Calculated properties

Compound, System, Theory, Remark, "O–H interatomic distance, q = +7 [Å]", "ν̃_harm(O-H), charge state +7 [cm^-1]", "Anharmonic O-H stretch wavenumber, charge state +7 [cm^-1]", Harmonic O-D stretch wavenumber at charge state +7 [cm^-1], "Anharmonic ν(O-D), q = +7 [cm^-1]"
substitutional carbon (C_O) with additional hydrogen near the a-HfO2/a-InGaZn4O7 heterointerface, 0.2 Å into the amorphous HfO2 from interface 1, DFT (r2SCAN), one site in one model; the passivant doesn't stay bonded at the defect; this method missed its lab check, 0.973, 3658, 3481, 2663, 2568